Calculated properties

HSE06+BSE run on La2B2O4SeS (space group Cm) (remark: doubtful) finished: E_b (lowest direct exciton) = 0.884 eV, energy of the lowest optically active exciton = 3.090 eV, RI at 589 nm (incl. excitons) = 2.112